Simulation summary

r2SCAN+U run on monoclinic Cr3MnLi4O8 (space group C2/m, monoclinic) finished: electron effective mass m* = 4.10 m_e
r²SCAN run on tetragonal Mn2LuGe2 (space group I4/mmm, tetragonal) finished: plasma frequency = 2.47 eV, Fermi-surface rms average of v_F = 2.49 ×10⁵ m/s, bulk resistivity × electron mean free path = 22.6 ×10⁻¹⁶ Ω m², ω_p,min = 2.24 eV, ω_p,max = 2.58 eV, electrical resistivity times electron mean free path (ρ·λ) for transport along the best axis = 21.1 ×10⁻¹⁶ Ω m²
r²SCAN run on monoclinic TiCa2Na4P4 (space group Cc, monoclinic) finished: main component V_zz of the EFG tensor at Ti = 1.02 ×10²¹ V/m², titanium electric field gradient (EFG) asymmetry parameter = 0.83, unsigned quadrupole coupling constant (QCC) of Ti = 6.10 MHz, max. NQR freq. (Ti) = 1.21 MHz
r2SCAN+rVV10 run on Pu2OBr3 (space group C2/m) finished: effective mass of holes in the b direction = 3.4 m_e
r²SCAN run on hexagonal Ti5Ge3 (space group P63/mcm, hexagonal) finished: worst-axis ρ_0λ = 29.0 ×10⁻¹⁶ Ω m²
r2SCAN+U run on triclinic Mn7VP12O48 (space group P1, triclinic) finished: minimum P–O interatomic distance = 1.51 angstrom, minimum V–O interatomic distance = 1.82 angstrom, minimum Mn–O interatomic distance = 1.84 angstrom
r²SCAN run on orthorhombic Cu3PdY2 (space group Fmmm, orthorhombic) finished: small-sphere absorption in water over the 400–700 nm range = 24 μm²/μm³, small-sphere absorption in water over the 700–1350 nm range = 4.0 μm²/μm³
r²SCAN run on monoclinic Ga7Pd4Mg3 (space group C2/m, monoclinic) finished: unscreened plasma energy of the conduction electrons = 4.99 eV, smallest principal value of unscreened ħω_p = 4.18 eV, lowest plasmon frequency = 14.02 eV, quasi-static Q_LSPR (−ε_1/ε_2) at 633 nm = 0.18, solar absorptance at zero transmittance = 36 %, daylight transmission at 10 nm thickness = 21 %